DFT results

With r2SCAN+rVV10, we obtain for orthorhombic K<sub>3</sub>Au (space group Cmcm) (orbitals: Au K) an Au-s character of the states at the Fermi energy in an isolated layer of 9 %, an Au d contribution to the monolayer DOS at the Fermi level of 0.00 % and a K-s character of the states at the Fermi energy in an isolated layer of 76 %.